Calculated properties

| formula | space group | system | method | calculated bandgap energy [eV] |
|---|---|---|---|---|
| orthorhombic MgCdSSe | Pmm2 | -0.5% uniaxial strain along [010] | PBEsol | 1.59 |